Task: estimate the r²SCAN result for ScRu2Sn (P4/mmm).
Answer: C_abs/V of a small sphere in water (400–700 nm) 11 μm²/μm³ and C_abs/V of a small sphere in water (700–1350 nm) 8.7 μm²/μm³

Task: estimate the HSE result for strontium lanthanum manganese oxide (Sr3LaMn2O8) (Amm2).
Answer: magnitude of the largest Mn magnetic moment within atomic spheres 3.10 μB

Q: What does r2SCAN+U give for Fr2NaCoF6 (C2/m)?
A: The electron DOS effective mass is 18 m_e, the effective density of states in the conduction band at 300 K is 2e+21 per cm³, the energy separation to the next conduction band of the same spin is 0.12 eV, the density of states effective mass of holes is 20 m_e, the Nv at 300 K is 2.2e+21 per cm³ and the energy offset ΔE to the next same-spin valence band is 0.00 eV.

Task: estimate the r²SCAN result for silver manganese chromium sulfide (AgMnCrS4) (Imma).
Answer: B0 84 GPa

Q: What does HSE give for thallium manganese uranium sulfide (TlMnUS3) (Cmcm)?
A: The theoretical Eg (direct) is 0.62 eV.

Task: estimate the r²SCAN result for tungsten chromium boride (WCr3B2) (Fmm2).
Answer: W 5d projected DOS at the Fermi level (states/eV per W atom) 0.49, Cr 3d projected DOS at the Fermi level (states/eV per Cr atom) 1.17 and B 2p projected DOS at the Fermi level (states/eV per B atom) 0.081

Task: estimate the r2SCAN+rVV10 result for rubidium sodium scandium iodide (Rb2NaScI6) (Fm-3m).
Answer: highest-frequency I NQR line 94.9 MHz

Task: estimate the r2SCAN+rVV10 result for C12H12N2S2 (P2_1).
Answer: ΔE_hull 241 meV/atom, cohesive energy (E_coh) 4.82 eV atom⁻¹ and density ρ 1.44 g cm⁻³

Task: estimate the r²SCAN result for Zn4Ga2Al3 (P3m1).
Answer: free-carrier plasma frequency 9.52 eV, r.m.s. Fermi speed 12.5 ×10⁵ m/s, product of electrical resistivity ρ and carrier mean free path λ 7.27 ×10⁻¹⁶ Ω m², lowest Drude plasma frequency 9.40 eV, largest principal plasma frequency 9.76 eV and electrical resistivity times electron mean free path (ρ·λ) for transport along the best axis 7.18 ×10⁻¹⁶ Ω m²

Task: estimate the r²SCAN result for Yb2SiO4(CO3) (P-1).
Answer: occupation n_2p per C atom 1.4, normalized first moment of the occupied C 2p projected density of states about the VBM -6.28 eV, occupation n_2p per O atom 4.9 and normalized first moment of the occupied O 2p projected density of states about the VBM -2.92 eV

Q: What does r²SCAN give for hafnium manganese germanide (Hf2Mn3Ge) (P6_3/mmc)?
A: The volume per atom is 16.1 Å³/atom.

Q: What does r2SCAN shifted to the HSE06 gap give for Gd2OSeF2 (P63/m)?
A: The photon energy at which the direct absorption coefficient reaches 1 μm⁻¹ is 3.81 eV, the theoretical blueshift of the absorption onset from the bandgap is 0.04 eV, the photon energy at which the direct absorption coefficient reaches 10 μm⁻¹ is 4.25 eV, the α_direct at λ = 589 nm is 0.00 per μm and the maximum theoretical PV efficiency for a 0.5-micrometer-thick absorber (direct absorption only) is 0.2 %.

Task: estimate the r2SCAN + spin-orbit coupling result for PbBiS2F (P4/nmm).
Answer: r2SCAN+SOC band gap 0.63 eV

Q: What does r²SCAN give for Y5Te (Cm)?
A: The theoretical band-gap energy (incl. SOC) is 0.00 eV.

Q: What does HSE give for CeHg2Co3F12 (C2/m)?
A: The theoretical Eg (direct) is 1.40 eV and the theoretical band-gap energy (incl. SOC) is 1.30 eV.

Task: estimate the r2SCAN+U result for lithium copper fluoride (LiCuF3) (Cc).
Answer: distance between the nearest copper and fluorine atoms 1.88 Å and distance between the nearest lithium and fluorine atoms 1.91 Å